Computed values

[LDA] Ba₂CdO₃ (barium cadmium oxide) [Immm] (remark: doubtful): hole eff. mass (directional harmonic avg.) = 0.985 m0
[LDA] Al₂C₃N₆ [R3̄c]: hole eff. mass (directional harmonic avg.) = 1.373 m0
[LDA] Cs₂ScInI₄Br₂ [P1̄] (remark: doubtful): hole eff. mass (directional harmonic avg.) = 0.550 m0
[r2SCAN] MgHgZnSe₃ (magnesium mercury zinc selenide) [Cm]: hole eff. mass (directional harmonic avg.) = 0.307 m0
[r2SCAN] AgIn₄AlSe₈ (silver indium aluminum selenide) [P4̄2m] (remark: doubtful): hole eff. mass (directional harmonic avg.) = 1.034 m0
[mTASK] Ag₄Au₂TaNbSe₇S [Pm]: hole eff. mass (directional harmonic avg.) = 0.626 m0
[LDA] Ba4As5P7 [P1]: hole eff. mass (directional harmonic avg.) = 0.885 m0
[TASK] Rb₂CuAuO₄ (rubidium copper gold oxide) [Amm2] (remark: doubtful): hole eff. mass (directional harmonic avg.) = 2.356 m0